Relaxed structures from a DFT study of P on C's site at the C core of the Frank partial of vacancy type in SiC (P63mc)

They can include metastable forms and reference structures, such as a clean host or a free molecule. Learned potentials proposed many of the starting structures, and made any amorphous part.

The defect in the dipole's cell (C359PSi360, charge +1), relaxed in r2SCAN:
720
Lattice="15.9459 -19.0004 0.0069 16.0182 19.0004 0.1043 0 0 12.3107" pbc="T T T"
C 15.935 -9.075 0.031
Si 19.472 -8.435 0.049
C 21.252 -8.998 0.052
C 14.197 -6.489 0.05
C 19.481 -6.548 0.072
Si 15.984 -5.932 0.069
Si 21.236 -5.866 0.075
C 16.034 -4.06 0.105
C 21.254 -4 0.095
C 10.718 -3.725 0.057
Si 17.799 -3.439 0.11
Si 12.56 -3.343 0.1
C 9.002 2.929 0.089
Si 10.757 3.78 0.144
Si 21.251 3.99 0.147
C 10.696 5.623 0.112
Si 7.115 5.751 0.065
C 16.013 5.93 0.123
C 21.277 5.852 0.107
Si 12.467 6.386 0.117
Si 17.773 6.571 0.115
C 7.127 7.655 0.065
C 12.47 8.259 0.096
C 17.768 8.463 0.09
Si 10.661 8.686 0.085
Si 15.992 9.079 0.09
C 10.662 10.565 0.065
C 17.879 -1.566 0.151
C 12.71 -1.514 0.177
Si 11.012 -0.874 0.205
Si 16.142 -0.936 0.16
Si 21.362 -0.914 0.152
C 16.132 0.929 0.193
Si 9.29 1.141 0.214
Si 14.401 1.552 0.205
Si 19.545 1.551 0.223
C 14.298 3.411 0.161
C 19.495 3.422 0.157
Si 16.039 4.058 0.153
C 11.075 0.92 0.274
C 21.28 0.916 0.305
Si 6.263 0.237 1.22
C 4.445 -0.364 1.34
C 25.257 0.462 1.345
C 8.003 -3.318 1.417
C 2.613 -2.908 1.444
Si 4.433 -2.322 1.418
Si 0.775 0.323 1.424
C 16.777 -16.754 1.469
C 18.615 -14.202 1.52
C 13.231 -14.037 1.5
Si 15.029 -13.488 1.513
Si 20.402 -13.518 1.547
C 15.041 -11.57 1.543
C 9.73 -11.098 1.519
Si 13.285 -10.824 1.536
C 7.943 -8.388 1.502
Si 11.515 -8.152 1.539
C 6.16 -5.679 1.479
Si 7.966 -5.238 1.465
Si 24.229 -1.103 1.539
C 30.885 -0.307 1.537
Si 27.182 0.532 1.478
C 6.345 2.277 1.481
Si 2.656 2.878 1.469
C 20.401 -11.59 1.574
Si 18.606 -10.997 1.562
C 18.598 -9.098 1.581
C 13.266 -8.931 1.555
C 23.924 -8.747 1.6
Si 16.83 -8.458 1.577
Si 22.117 -8.305 1.596
C 16.845 -6.569 1.604
C 22.117 -6.438 1.61
C 11.521 -6.268 1.558
Si 18.611 -5.938 1.614
Si 13.342 -5.836 1.592
Si 23.864 -5.711 1.601
C 18.649 -4.065 1.643
C 13.401 -3.984 1.639
C 23.844 -3.891 1.598
Si 15.188 -3.42 1.65
Si 20.399 -3.405 1.642
Si 9.846 -3.085 1.607
Si 25.496 -2.977 1.592
C 29.105 -2.933 1.566
C 27.364 2.522 1.562
Si 29.184 3.027 1.575
Si 8.047 3.308 1.633
Si 23.878 3.801 1.577
C 8.03 5.215 1.617
C 23.933 5.648 1.589
Si 25.754 6.004 1.601
Si 9.781 6.107 1.646
Si 20.417 6.508 1.643
C 9.797 7.985 1.628
Si 7.981 8.378 1.605
C 15.124 8.424 1.634
C 20.417 8.39 1.622
Si 23.994 8.721 1.609
Si 13.331 8.946 1.631
Si 18.654 9.074 1.625
C 13.318 10.843 1.608
C 18.637 10.972 1.605
Si 11.509 11.3 1.602
Si 22.199 11.408 1.603
Si 16.854 11.631 1.604
C 11.493 13.214 1.589
C 16.833 13.553 1.582
Si 13.213 14.088 1.581
Si 18.627 14.166 1.576
Si 14.964 16.754 1.554
C 15.283 -1.554 1.698
C 20.495 -1.545 1.684
Si 13.56 -0.917 1.723
Si 18.738 -0.938 1.694
Si 16.967 1.562 1.731
C 11.68 3.331 1.702
C 16.899 3.438 1.695
C 22.094 3.36 1.691
Si 13.42 3.996 1.695
Si 18.646 4.056 1.691
C 13.375 5.845 1.662
C 18.642 5.931 1.658
Si 15.131 6.539 1.658
C 10.064 -1.273 1.784
C 13.571 0.927 1.755
C 18.702 0.927 1.752
Si 11.841 1.521 1.803
Si 22.171 1.515 1.883
P 8.701 -0.111 2.034
C 7.076 -0.626 2.679
Si 24.477 1.276 2.831
Si 7.123 -2.582 2.917
Si 3.537 0.304 2.924
C 14.037 -16.692 3.005
Si 15.867 -16.098 3.014
C 15.911 -14.173 3.047
Si 12.381 -13.297 3.044
Si 8.846 -7.855 3.042
C 8.832 -5.953 3.022
Si 5.29 -4.974 3.01
C 5.307 -3.04 2.972
C 1.703 -0.328 2.956
C 28.055 -0.269 3.04
C 3.579 2.234 3
Si 5.394 2.91 3.029
Si 17.709 -13.556 3.062
C 17.716 -11.638 3.093
C 12.383 -11.384 3.071
Si 15.941 -10.97 3.087
Si 21.262 -10.884 3.121
Si 10.637 -10.571 3.061
C 15.936 -9.075 3.109
C 21.252 -8.998 3.129
C 10.6 -8.678 3.072
Si 14.179 -8.368 3.102
Si 19.473 -8.435 3.127
Si 24.797 -8.039 3.14
C 14.197 -6.489 3.129
C 19.481 -6.548 3.15
C 24.799 -6.17 3.138
Si 15.985 -5.932 3.146
Si 10.665 -5.59 3.103
Si 26.519 -5.268 3.134
Si 22.992 -3.317 3.136
C 26.491 -3.338 3.128
Si 28.154 -2.333 3.1
C 23.157 -1.421 3.11
Si 29.953 0.356 3.073
C 24.698 3.094 3.095
Si 26.543 3.326 3.112
C 5.382 4.869 3.079
C 26.601 5.248 3.136
Si 7.114 5.751 3.143
Si 23.075 6.329 3.14
C 7.126 7.654 3.14
C 23.076 8.204 3.146
C 10.662 10.564 3.143
C 21.3 10.844 3.144
C 15.972 10.981 3.147
Si 14.172 11.553 3.143
Si 19.53 11.576 3.142
C 14.143 13.494 3.123
C 19.512 13.493 3.121
Si 15.922 14.185 3.118
C 15.894 16.115 3.096
Si 17.713 16.746 3.086
Si 21.236 -5.866 3.152
C 16.034 -4.061 3.183
C 21.254 -4 3.172
C 10.716 -3.728 3.158
Si 17.799 -3.439 3.188
Si 12.558 -3.344 3.186
C 17.879 -1.566 3.228
Si 16.142 -0.936 3.239
Si 21.362 -0.914 3.229
C 9.008 2.913 3.217
C 14.298 3.41 3.239
C 19.495 3.421 3.234
Si 10.753 3.775 3.236
Si 21.251 3.99 3.225
Si 16.039 4.058 3.23
C 10.696 5.62 3.195
C 16.013 5.93 3.201
C 21.277 5.851 3.185
Si 12.466 6.385 3.197
Si 17.773 6.571 3.193
C 12.47 8.258 3.174
C 17.768 8.463 3.169
Si 10.661 8.686 3.164
Si 21.32 8.953 3.157
Si 15.992 9.079 3.169
C 12.706 -1.515 3.27
Si 11.009 -0.871 3.339
C 16.133 0.929 3.27
Si 14.401 1.551 3.284
Si 19.545 1.551 3.3
C 11.074 0.92 3.38
C 21.28 0.916 3.383
Si 9.288 1.138 3.663
Si 6.29 0.22 4.338
C 4.46 -0.366 4.435
C 25.257 0.462 4.423
C 16.777 -16.754 4.547
Si 7.964 -5.236 4.544
C 7.987 -3.322 4.489
C 2.612 -2.908 4.524
Si 4.433 -2.322 4.503
Si 0.775 0.323 4.505
Si 2.655 2.878 4.548
C 18.615 -14.202 4.597
C 13.231 -14.037 4.578
Si 15.029 -13.488 4.59
Si 20.402 -13.517 4.625
C 15.041 -11.571 4.62
C 9.73 -11.098 4.596
Si 18.606 -10.997 4.639
Si 13.285 -10.824 4.614
C 13.266 -8.932 4.633
C 7.943 -8.388 4.58
Si 11.515 -8.153 4.619
C 11.523 -6.271 4.64
C 6.159 -5.68 4.556
C 29.105 -2.934 4.644
Si 24.229 -1.103 4.617
C 30.885 -0.307 4.615
Si 27.182 0.532 4.556
C 6.343 2.28 4.554
C 27.364 2.522 4.64
Si 14.963 16.754 4.633
C 20.401 -11.59 4.651
C 18.598 -9.098 4.659
C 23.923 -8.747 4.678
Si 16.83 -8.458 4.655
Si 22.117 -8.305 4.673
C 16.845 -6.569 4.682
C 22.117 -6.438 4.688
Si 18.612 -5.938 4.692
Si 13.343 -5.837 4.671
Si 23.864 -5.711 4.678
C 18.649 -4.065 4.72
C 13.403 -3.986 4.719
C 23.844 -3.891 4.675
Si 15.19 -3.421 4.729
Si 20.399 -3.405 4.72
Si 9.811 -3.02 4.689
Si 25.497 -2.977 4.67
Si 29.184 3.027 4.653
Si 8.027 3.336 4.723
Si 23.878 3.801 4.655
C 8.023 5.232 4.7
C 23.933 5.648 4.666
C 13.376 5.844 4.74
C 18.643 5.931 4.736
Si 25.754 6.004 4.679
Si 9.778 6.107 4.726
Si 15.131 6.539 4.736
Si 20.417 6.508 4.722
C 9.796 7.986 4.706
Si 7.98 8.378 4.683
C 15.124 8.424 4.712
C 20.417 8.39 4.7
Si 23.993 8.721 4.687
Si 13.331 8.945 4.709
Si 18.654 9.074 4.704
C 13.318 10.842 4.686
C 18.637 10.972 4.686
Si 11.509 11.3 4.68
Si 22.198 11.408 4.682
Si 16.854 11.631 4.683
C 11.493 13.214 4.667
C 16.833 13.553 4.662
Si 13.213 14.088 4.659
Si 18.627 14.166 4.656
C 15.288 -1.557 4.777
C 20.495 -1.545 4.761
Si 13.568 -0.918 4.807
Si 18.738 -0.938 4.771
C 13.589 0.924 4.838
C 18.702 0.927 4.829
Si 16.968 1.562 4.809
C 11.69 3.325 4.784
C 16.9 3.438 4.773
C 22.094 3.36 4.768
Si 13.423 3.996 4.775
Si 18.646 4.056 4.769
C 9.947 -1.18 4.882
Si 11.864 1.514 4.897
Si 22.171 1.515 4.96
C 8.767 -0.073 5.175
C 7.273 -0.55 5.696
Si 24.478 1.277 5.909
C 5.338 -3.005 6.048
Si 7.17 -2.513 5.986
C 1.705 -0.327 6.035
Si 3.543 0.303 6.005
C 14.037 -16.692 6.082
Si 15.867 -16.097 6.092
C 15.911 -14.173 6.125
Si 17.709 -13.556 6.14
Si 12.38 -13.297 6.122
C 12.383 -11.383 6.149
Si 10.636 -10.571 6.139
Si 8.846 -7.853 6.119
C 8.832 -5.95 6.098
Si 5.307 -4.953 6.088
C 28.055 -0.269 6.118
C 3.579 2.235 6.078
Si 5.394 2.909 6.107
C 17.716 -11.638 6.171
Si 15.941 -10.97 6.165
Si 21.261 -10.882 6.199
C 15.936 -9.075 6.187
C 21.251 -8.996 6.207
C 10.599 -8.678 6.15
Si 14.179 -8.368 6.179
Si 19.472 -8.434 6.204
Si 24.797 -8.039 6.218
C 14.198 -6.49 6.207
C 19.481 -6.547 6.227
C 24.799 -6.17 6.216
Si 15.985 -5.932 6.224
Si 21.236 -5.866 6.23
Si 10.662 -5.576 6.174
Si 26.519 -5.267 6.212
C 10.708 -3.707 6.223
Si 22.992 -3.317 6.214
C 26.491 -3.338 6.206
Si 28.154 -2.333 6.178
C 23.158 -1.421 6.188
Si 29.953 0.356 6.151
C 24.698 3.095 6.172
Si 26.543 3.326 6.189
C 5.38 4.87 6.157
C 26.601 5.248 6.214
Si 7.11 5.758 6.224
Si 23.075 6.33 6.217
C 7.124 7.659 6.221
C 23.076 8.205 6.224
C 17.768 8.463 6.248
Si 10.66 8.686 6.242
Si 21.32 8.954 6.235
Si 15.992 9.079 6.247
C 10.662 10.564 6.221
C 21.301 10.845 6.223
C 15.972 10.981 6.226
Si 14.172 11.553 6.221
Si 19.535 11.583 6.22
C 14.143 13.494 6.201
C 19.523 13.505 6.198
Si 15.922 14.186 6.197
C 15.895 16.116 6.175
Si 17.715 16.747 6.165
C 16.035 -4.061 6.261
C 21.254 -4 6.25
Si 17.8 -3.439 6.266
Si 12.552 -3.339 6.259
C 17.881 -1.566 6.306
C 12.696 -1.512 6.341
Si 16.144 -0.936 6.317
Si 21.363 -0.914 6.306
C 16.138 0.929 6.35
C 8.992 2.863 6.274
C 14.302 3.411 6.318
C 19.496 3.422 6.312
Si 10.741 3.752 6.309
Si 21.252 3.99 6.303
Si 16.041 4.058 6.309
C 10.69 5.607 6.27
C 16.014 5.931 6.279
C 21.277 5.852 6.262
Si 12.462 6.379 6.274
Si 17.774 6.571 6.272
C 12.468 8.255 6.252
Si 10.987 -0.871 6.393
C 11.053 0.919 6.448
Si 14.408 1.552 6.366
Si 19.546 1.551 6.378
C 21.281 0.916 6.46
Si 9.232 1.024 6.589
Si 6.342 0.235 7.386
C 4.484 -0.357 7.504
C 25.257 0.462 7.5
C 16.778 -16.753 7.625
C 6.163 -5.674 7.633
Si 7.968 -5.227 7.619
C 7.996 -3.316 7.564
C 2.622 -2.902 7.601
Si 4.447 -2.307 7.577
Si 0.777 0.324 7.583
Si 27.182 0.532 7.634
C 6.346 2.287 7.635
Si 2.656 2.879 7.625
C 18.614 -14.201 7.675
C 13.231 -14.037 7.656
Si 15.029 -13.488 7.668
Si 20.4 -13.517 7.702
C 15.041 -11.57 7.698
C 20.4 -11.589 7.729
C 9.73 -11.098 7.674
Si 18.605 -10.996 7.717
Si 13.285 -10.823 7.692
C 18.598 -9.097 7.736
C 13.265 -8.93 7.71
Si 16.83 -8.458 7.733
C 7.944 -8.386 7.658
Si 11.514 -8.149 7.694
C 11.521 -6.265 7.712
Si 13.342 -5.834 7.747
Si 25.496 -2.977 7.748
C 29.105 -2.933 7.722
Si 24.229 -1.103 7.694
C 30.885 -0.306 7.693
C 27.363 2.522 7.718
Si 29.184 3.027 7.73
Si 23.878 3.801 7.733
C 23.933 5.648 7.744
C 11.494 13.214 7.745
C 16.837 13.556 7.739
Si 13.213 14.089 7.737
Si 18.633 14.172 7.733
Si 14.964 16.755 7.711
C 23.924 -8.745 7.756
Si 22.117 -8.305 7.751
C 16.846 -6.569 7.76
C 22.117 -6.438 7.766
Si 18.612 -5.938 7.77
Si 23.864 -5.711 7.756
C 18.65 -4.065 7.798
C 13.4 -3.984 7.793
C 23.844 -3.891 7.753
Si 15.188 -3.42 7.804
Si 20.4 -3.405 7.798
Si 9.816 -3.014 7.765
C 20.496 -1.545 7.839
Si 18.74 -0.938 7.849
Si 8.033 3.316 7.783
C 22.094 3.36 7.846
Si 18.648 4.056 7.846
C 8.027 5.222 7.771
C 13.375 5.843 7.817
C 18.643 5.932 7.814
Si 25.754 6.004 7.757
Si 9.777 6.103 7.8
Si 15.13 6.539 7.813
Si 20.417 6.508 7.799
C 9.796 7.984 7.782
Si 7.981 8.38 7.76
C 15.123 8.423 7.79
C 20.417 8.391 7.778
Si 23.994 8.723 7.765
Si 13.33 8.944 7.786
Si 18.655 9.077 7.781
C 13.318 10.842 7.763
C 18.639 10.976 7.763
Si 11.509 11.3 7.757
Si 22.2 11.413 7.759
Si 16.856 11.633 7.76
C 15.284 -1.555 7.852
Si 13.56 -0.916 7.877
C 13.579 0.927 7.91
C 18.705 0.927 7.907
Si 16.972 1.563 7.887
C 11.687 3.323 7.858
C 16.902 3.439 7.851
Si 13.42 3.994 7.85
C 9.951 -1.18 7.957
Si 11.844 1.51 7.959
Si 22.171 1.515 8.038
C 8.761 -0.075 8.203
C 7.277 -0.558 8.766
Si 24.477 1.277 8.986
C 5.342 -3.003 9.126
Si 7.175 -2.512 9.057
C 1.712 -0.324 9.111
Si 3.557 0.307 9.075
C 14.037 -16.691 9.16
Si 15.867 -16.097 9.169
C 15.911 -14.172 9.202
Si 17.709 -13.555 9.217
Si 12.381 -13.297 9.199
C 17.716 -11.637 9.249
C 12.383 -11.383 9.226
Si 15.941 -10.97 9.243
Si 10.636 -10.57 9.216
C 10.599 -8.678 9.226
Si 8.847 -7.851 9.196
C 8.833 -5.949 9.175
Si 10.663 -5.575 9.25
Si 5.309 -4.95 9.164
C 28.055 -0.269 9.195
Si 29.952 0.356 9.228
C 3.583 2.238 9.155
Si 5.397 2.913 9.18
C 24.698 3.094 9.25
C 5.381 4.873 9.233
Si 17.72 16.75 9.241
Si 21.261 -10.882 9.276
C 15.936 -9.075 9.264
C 21.251 -8.996 9.285
Si 14.179 -8.368 9.256
Si 19.472 -8.434 9.282
Si 24.797 -8.039 9.296
C 14.198 -6.489 9.283
C 19.481 -6.547 9.305
C 24.798 -6.169 9.294
Si 15.985 -5.932 9.301
Si 21.236 -5.866 9.308
Si 26.519 -5.267 9.29
C 16.035 -4.061 9.337
C 21.254 -4 9.328
C 10.711 -3.706 9.3
Si 17.8 -3.439 9.343
Si 12.554 -3.338 9.335
Si 22.992 -3.317 9.292
C 26.491 -3.338 9.284
Si 28.153 -2.333 9.256
C 23.158 -1.421 9.266
C 8.991 2.87 9.344
Si 26.542 3.326 9.267
C 26.601 5.249 9.291
C 10.69 5.609 9.346
Si 7.111 5.759 9.293
C 21.277 5.852 9.34
Si 23.075 6.33 9.295
Si 17.774 6.572 9.349
C 7.125 7.66 9.294
C 23.076 8.205 9.302
C 12.468 8.255 9.329
C 17.768 8.464 9.324
Si 10.66 8.686 9.318
Si 21.321 8.955 9.312
Si 15.992 9.08 9.324
C 10.662 10.565 9.298
C 21.302 10.847 9.3
C 15.973 10.982 9.302
Si 14.173 11.554 9.298
Si 19.536 11.585 9.297
C 14.144 13.495 9.278
C 19.525 13.507 9.276
Si 15.924 14.188 9.274
C 15.898 16.117 9.252
C 17.881 -1.566 9.382
C 12.698 -1.511 9.417
Si 16.145 -0.936 9.391
Si 21.363 -0.914 9.385
C 16.138 0.929 9.424
Si 14.408 1.553 9.435
C 14.302 3.411 9.393
C 19.496 3.421 9.39
Si 10.741 3.754 9.381
Si 21.252 3.99 9.381
Si 16.041 4.059 9.385
C 16.014 5.931 9.356
Si 12.462 6.38 9.35
Si 10.99 -0.871 9.462
C 11.049 0.92 9.521
C 21.281 0.915 9.539
Si 19.546 1.551 9.456
Si 9.228 1.032 9.603
Si 6.347 0.233 10.455
C 8 -3.319 10.64
C 4.487 -0.356 10.582
C 25.257 0.462 10.578
C 16.778 -16.753 10.702
C 13.231 -14.037 10.733
Si 15.029 -13.488 10.746
C 7.944 -8.386 10.735
C 6.163 -5.674 10.711
Si 7.969 -5.23 10.696
C 2.623 -2.901 10.679
Si 4.45 -2.307 10.652
Si 0.775 0.324 10.655
Si 27.182 0.532 10.711
C 6.351 2.292 10.712
Si 2.657 2.88 10.701
C 18.615 -14.2 10.753
Si 20.402 -13.517 10.78
C 15.041 -11.57 10.776
C 20.401 -11.589 10.807
C 9.73 -11.097 10.751
Si 18.606 -10.996 10.795
Si 13.285 -10.823 10.769
C 18.598 -9.098 10.814
C 13.266 -8.931 10.788
C 23.923 -8.747 10.834
Si 16.83 -8.458 10.81
Si 22.117 -8.305 10.829
Si 11.515 -8.152 10.77
C 16.845 -6.569 10.837
C 22.117 -6.438 10.844
C 11.523 -6.27 10.786
Si 18.611 -5.938 10.847
Si 13.343 -5.836 10.823
Si 23.864 -5.711 10.834
C 23.844 -3.891 10.831
Si 9.818 -3.017 10.839
Si 25.496 -2.977 10.825
C 29.105 -2.933 10.799
Si 24.229 -1.103 10.772
C 30.884 -0.306 10.769
C 27.363 2.522 10.795
Si 29.184 3.027 10.808
Si 8.029 3.34 10.839
Si 23.878 3.801 10.81
C 8.024 5.235 10.842
C 23.933 5.648 10.822
Si 25.754 6.004 10.835
Si 7.98 8.378 10.837
Si 23.994 8.723 10.842
C 13.318 10.843 10.84
C 18.64 10.976 10.84
Si 11.509 11.3 10.834
Si 22.2 11.413 10.836
Si 16.856 11.633 10.837
C 11.493 13.214 10.822
C 16.838 13.556 10.816
Si 13.213 14.089 10.814
Si 18.634 14.172 10.81
Si 14.964 16.755 10.787
C 18.649 -4.065 10.876
C 13.403 -3.985 10.868
Si 15.19 -3.421 10.881
Si 20.399 -3.405 10.875
C 15.289 -1.556 10.927
C 20.495 -1.545 10.917
Si 13.569 -0.917 10.948
Si 18.738 -0.938 10.927
C 11.69 3.327 10.932
C 16.9 3.438 10.928
C 22.094 3.36 10.924
Si 13.423 3.997 10.926
Si 18.646 4.056 10.924
C 13.376 5.845 10.894
C 18.643 5.931 10.891
Si 9.778 6.109 10.874
Si 15.131 6.54 10.89
Si 20.417 6.508 10.877
C 9.797 7.987 10.859
C 15.124 8.424 10.867
C 20.417 8.391 10.855
Si 13.331 8.945 10.863
Si 18.655 9.077 10.858
C 9.954 -1.178 11.032
C 13.587 0.926 10.981
C 18.702 0.927 10.985
Si 11.861 1.516 11.018
Si 16.968 1.562 10.964
Si 22.171 1.515 11.116
C 8.762 -0.07 11.242
C 7.287 -0.562 11.842
Si 7.178 -2.522 12.131
Si 3.536 0.306 12.142
Si 24.478 1.277 12.064
C 14.037 -16.692 12.237
Si 15.867 -16.097 12.246
Si 5.308 -4.954 12.242
C 5.342 -3.003 12.205
C 1.702 -0.326 12.184
C 3.581 2.236 12.232
C 15.911 -14.173 12.28
Si 17.709 -13.556 12.295
Si 12.381 -13.297 12.277
C 17.716 -11.638 12.326
C 12.383 -11.383 12.304
Si 15.941 -10.97 12.32
Si 10.637 -10.57 12.293
C 10.6 -8.677 12.304
Si 14.179 -8.368 12.334
Si 8.846 -7.854 12.274
C 8.833 -5.951 12.253
Si 10.666 -5.588 12.323
Si 28.154 -2.333 12.333
C 23.157 -1.421 12.343
C 28.055 -0.269 12.273
Si 29.953 0.356 12.305
Si 5.398 2.912 12.256
C 24.698 3.095 12.328
Si 26.543 3.326 12.345
C 5.383 4.87 12.313
C 15.895 16.116 12.328
Si 17.715 16.748 12.316
Si 21.263 -10.884 12.354
Si 24.797 -8.039 12.373
C 24.798 -6.17 12.372
Si 26.519 -5.268 12.367
Si 22.992 -3.317 12.369
C 26.491 -3.338 12.361
C 26.601 5.249 12.369
Si 23.075 6.33 12.372
C 23.076 8.205 12.379
Si 21.32 8.954 12.389
C 21.302 10.846 12.377
C 15.972 10.981 12.379
Si 14.172 11.554 12.375
Si 19.535 11.583 12.375
C 14.143 13.494 12.355
C 19.524 13.506 12.354
Si 15.922 14.187 12.351
